the reaction HfF(OH)2(g) + e⁻ → Hf(OH)2(g) + F⁻(g) was studied in PBE0-D3(BJ)//ωB97X-D3(BJ) (remark: not checked against measurements), where its thermochemical threshold energy at 0 K equals 3.50 eV.
An O atom (bonded to 1 In and 2 Ga; 3.08 Å from the defect) at interstitial H (charge -1; as a hydroxyl; nearest metals Ga at 2.3 Å, Ga at 2.6 Å, Ga at 2.7 Å, In at 2.8 Å and Ga at 3.1 Å) in indium gallium oxide (amorphous, 1 In per 2 Ga) was studied in LAK on r²SCAN geometries (remark: such values missed their lab check; a learned potential made the glass; metals trap two of the electrons, and in HSE06 such forms are almost never as stable as charge +1; includes a lasting rearrangement of the glass), where its quadrupole coupling C_Q of ¹⁷O equals 4.72 MHz.